LiCa4In3 (R-3m, No. 166) was studied in r2SCAN meta-GGA, where its shear modulus equals 23 GPa and its Young's modulus equals 56 GPa.

Mn3WO6 (R-3, No. 148) was studied in r2SCAN meta-GGA, where its shear modulus equals 47 GPa and its Young's modulus equals 127 GPa.